DFT results

## Ba6SrMg2Ca3 intermetallic [Imm2]
PET-OMAD-S (machine-learned potential) results
incompressibility: 12 GPa

## Li2MgTiSe4 (lithium magnesium titanium selenide) [P2/m]
PBEsol results
incompressibility: 49 GPa

## Zr8Sn3Ge (zirconium tin germanide) [P422]
HSE06 results
incompressibility: 114 GPa

## Ta2NbCN2 [Pm]
PET-OMAD-S (machine-learned potential) results
incompressibility: 283 GPa

## Mn2Al3In [Fmmm]
PET-OMat-S (machine-learned potential) results
incompressibility: 111 GPa

## Ti3Zn2Cd intermetallic [Cmmm]
MACE-MPA-0 (machine-learned potential) results
incompressibility: 112 GPa

## YPtZnAl2 intermetallic [I4mm]
PET-MAD-S 1.6 (machine-learned potential) results
incompressibility: 97 GPa

## Zr2N2Te [P63/mmc]
PBEsol results
incompressibility: 143 GPa

## Hg3STe2 [Imm2]
rev-vdW-DF2 results
incompressibility: 40 GPa

## Ru3P2 (ruthenium phosphide) [P-3m1]
MACE-MPA-0 (machine-learned potential) results
incompressibility: 251 GPa

## Ti8Pd [I4/mmm]
EAM (force field) results
remark: doubtful: it relaxed to a cell whose proportions differ from the given one's by over 8%
incompressibility: 122 GPa

## RhPt5 intermetallic [C2/m]
HSE06 results
incompressibility: 277 GPa

## MgZnP (magnesium zinc phosphide) [C2/m]
PBEsol results
incompressibility: 65 GPa

## TaIrTiAl intermetallic [F-43m]
MACE-MPA-0 (machine-learned potential) results
remark: not the ground state
incompressibility: 220 GPa

## Hf2GaC (hafnium gallium carbide) [P6_3/mmc]
PBEsol results
incompressibility: 150 GPa

## ReRhCoSi (rhenium rhodium cobalt silicide) [F-43m]
HSE06 results
incompressibility: 233 GPa